DFT results

[PBE] CaGaAl2As (P3m1), (11-20) surface, 6.3 Å film: mean distance to the nearest neighbour = 2.683 Å, distance between the film's outermost nuclei = 5.079 Å, shortest distance between two atoms = 2.548 Å
[PBEsol] hafnium tantalum carbide HfTaC₂ (#123): density of states within about 0.4 eV of the Fermi level = 0.239 states/eV per atom